- NbMo5 (space group Cmmm), (010) surface, 8.9 Å film: GGA-PBE work function 4.5 eV
- BeAgGaS₃ (space group P1̄): LDA volume 19 Å³/atom
- MoSTe (space group R3m), atomically thin sheet, 1-layer slab: PBE+D3(BJ) cleavage energy 0.7 J/m2
- In₂GaAsSb₂ (space group Pm), V_In⁰ (site 2 of 4), 24-atom supercell, elemental reference states: GGA-PBE (remark: doubtful) formation energy 2.3 eV
- FeCoB₂ (space group Pmn2₁), (100) slab, 7.5 Å slab: PET-OMat-S (machine-learned potential) surface energy 3.0 J/m2
- Co₂B (space group I4/mcm): GGA-PBE net magnetic moment 0.7 μB/atom; vs observed: saturation moment per atom 0.507 μB (printed per 3d atom)
- anticotunnite Na₂S, (001) slab, 4.2 Å slab: PBE+D4 (remark: doubtful: it includes the strain energy of another functional's geometry) surface energy 0.4 J/m2
- SnPtSe₄, atomically thin sheet: rev-vdW-DF2 electron affinity 4.9 eV
- FeTi₂S₄ (space group C2/m), (110) slab, 9.5 Å slab: revPBE (remark: doubtful) density of states within about 0.2 eV of the Fermi level 0.679 states/eV per atom
- Pt₃PdBi₃Sb₅ (space group P1): revTPSS density of states within about 0.4 eV of the Fermi level 0.334 states/eV per atom
- Bi₂Te₂S (space group R3̄m), atomically thin sheet, 1-layer slab: PET-OMat-S+D3(BJ) (machine-learned potential) cleavage energy 0.4 J/m2
- Co₂Cu (space group P3̄m1): EAM (force field) elastic constant C44 52.86 GPa, Poisson's ratio (Hill average) 0.326
- Zn₂CdSb₂P₄ (space group P4̄2m): SevenNet-0 (machine-learned potential) formation energy 0.2 eV/atom
- CuPt-ordered GaP₀.₅As₀.₅, (112̄0) slab, 3.9 Å slab: PET-OMat-S (machine-learned potential) surface energy 0.5 J/m2
- V₃CrO₈ (space group Cmmm), Sc_V (site 2 of 2), site fraction 1/6: r²SCAN (remark: doubtful: it includes the strain energy of another functional's geometry) substitution energy -2.0 eV
- Si₉C (space group R3m), V_Si⁰ (site 6 of 9), 40 atoms/cell: GGA-PBEsol density of states within about 0.4 eV of the Fermi level 0.168 states/eV per atom
- Sc2In, (10-10) film, about 9 Å thick, with La for the outermost Sc: GGA-PBEsol work function 2.8 eV
- Co₂NiAl (space group I4/mmm), (100) slab, 5.3 Å slab: GGA-PBEsol density of states within about 0.2 eV of the Fermi level 1.442 states/eV per atom, spin polarisation near the Fermi level -73.95 %, largest spin moment on one atom 1.332 μB
- ScInAl2O6 (space group R3), neutral In vacancy, 40-atom cell, from the pure elements: PET-OMat-S+D3(BJ) (machine-learned potential) formation energy 7.3 eV
- rock-salt LiCl (space group Fm-3m), (110) surface, 14.6 Å film: HSE06@PBE computed band gap 6.4 eV; vs observed: bulk LiCl (rock-salt, Fm-3m): band gap 9.5 eV (approximate)
- ordered Cd₀.₅Hg₀.₅Se₀.₂₅Te₀.₇₅ (space group P3m1), I_Se, site fraction 1/4: LDA (remark: doubtful: the moment doesn't fit the electron count, so bands are partly filled on this k-mesh) net spin moment of the cell 0.556 μB, largest spin moment on one atom 0.043 μB
- CrSiTe₃, Cr_Si⁰ in a sheet, 30 atoms/cell: GGA-PBE (remark: doubtful) largest spin moment on one atom 3.052 μB
- α-GeTe (space group R3m), (11-20) surface, 6.2 Å film: GGA-PBEsol surface energy 0.5 J/m2
- wurtzite MgTe (space group P6₃mc): GLLB-SC computed band gap 4.4 eV; vs observed: band gap 3.49 eV (β, wurtzite, direct)